We ran r²SCAN on Mg replacing Cu in Na5CuO2S in P4/mmm (1-in-4 replacement) and found that its substitutional energy is -0.54 eV.
When Au6Ag2In in C2/m is calculated with r²SCAN, the a is 9.169 angstrom, the length of lattice vector b is 4.228 angstrom, the c-axis length is 8.699 angstrom, the mass density is 15.63 g cm⁻³, the mean nearest-neighbor separation is 2.877 angstrom and the β angle of the conventional unit cell is 107.6 degrees.
We ran r²SCAN+D3(BJ) on SnSiS2Te2 in P21 and found that its average bond length from Sn to its 2 closest atoms is 2.449 angstrom.
When the (110) facet of B2PAs in I-42d (11.5 Å thick layer) is calculated with PET-OMat-S (machine-learned potential), the surface energy γ is 1.66 J m⁻².
When a sheet of SnI2 in C2/m (number of layers: 1) is calculated with r²SCAN, the electron affinity χ is 3.64 eV.
When Se replacing F in RbH2OF in Pnma (1-in-8 replacement) is calculated with r²SCAN, the cell spin magnetic moment is 1 μ_B and the largest atomic spin magnetic moment is 0.479 μ_B.
When a (010) film of Y7Pd2S2 (about 15 Å thick (on the ordered crystal's own axes)) is calculated with HSE, the calculated energy band gap is 0.00 eV.
When the (001) facet of MgSnGe2O6 in C2/c (5.4 Å thick layer) is calculated with HISS, the electron affinity χ is 2.21 eV.
When a neutral Pd-on-Hf antisite defect in HfPdSi in Pnma (24-atom host supercell, chemical potentials taken from the elemental phases) is calculated with r²SCAN, the E_f is 2.15 eV.
We ran GGA-PBEsol on VCrRuGa in F-43m (remark: doubtful) and found that its near-Fermi-level density of states (DOS, window half-width ≈ 0.2 eV) is 0.740 states/eV per atom, its average Fermi velocity is 2.143 10⁵ m/s, its spin polarisation of the electronic states near the Fermi level is -84.19 %, its Voigt–Reuss–Hill shear modulus is 92.75 GPa, its Hill-averaged Young's modulus is 243.3 GPa and its elastic stiffness c11 is 296.2 GPa.
We ran LDA on a neutral Zr vacancy (site 1 of 3) in Hf2Zr4CN5 in Pmmm (48-atom cell) and found that its near-Fermi-level density of states (DOS, window half-width ≈ 0.4 eV) is 0.285 states/eV per atom.
We ran rVV10 on VPO5 in P4/nmm and found that its direction-averaged hole mass mh (harmonic mean) is 1.925 mₑ.
We ran r²SCAN+SOC on the (110) facet of MgZrAg in P4/nmm (11.6 Å thick layer) and found that its calculated energy band gap is 0.00 eV.
When As replacing Se (site 1 of 3) in Cd2Hg4S3Se3 in Cm (16.7% As doping) is calculated with r²SCAN, the calculated ε(lowest unoccupied) − ε(highest occupied) is 0.000 eV.
We ran r²SCAN on ordered W0.5Mo0.5 in R3 and found that its a is 7.130 angstrom and its c-axis length is 8.729 angstrom.
When a sheet of AgCoCl3 in Cmc21 (number of layers: 1) is calculated with r²SCAN+D3(BJ) (remark: not the ground state), the E_f is -0.83 eV/atom.
We ran TASK on Fe substituting for Mo (next to 5 S and 1 Te) in W2Mo2S7Te in Pm (1 in 4) and found that its cell spin magnetic moment is 2 μ_B and its largest atomic spin magnetic moment is 2.949 μ_B.
We ran MEAM (force field) on Mo2Pd3 in I4/mmm (remark: doubtful: it relaxed to a cell whose proportions differ from the given one's by over 8%) and found that its average volume per atom is 15.0 Å^3/atom.
We ran HSEsol on Ir4Zn5 in I4/mmm and found that its near-Fermi-level density of states (DOS, window half-width ≈ 0.2 eV) is 0.411 states/eV per atom.
We ran GGA-PBEsol on the (11-20) facet of Ga4AlAs4Sb in R3m (4.1 Å thick layer) and found that its surface energy γ is 0.53 J m⁻².
When the (11-20) facet of IrCo3Ni2 in P3m1 (7.7 Å thick layer) is calculated with r²SCAN, the vacuum work function is 4.46 eV.
When a neutral Zr monovacancy in ZrCu4Zn in F-43m (24-atom host supercell, chemical potentials taken from the elemental phases) is calculated with WC (remark: doubtful: it includes the strain energy of another functional's geometry), the E_f is 2.69 eV.
When Ru replacing Rh in Rh2Pd in I4/mmm (1-in-18 replacement) is calculated with OFR2 (remark: doubtful: it includes the strain energy of another functional's geometry), the substitutional energy is 0.01 eV.
When the (001) facet of NbNiB2 in Pnma (12.2 Å thick layer) is calculated with r²SCAN, the mean nearest-neighbor separation is 1.988 angstrom, the film thickness t from the outermost nuclear positions is 10.82 angstrom and the shortest nearest-neighbor distance is 1.710 angstrom.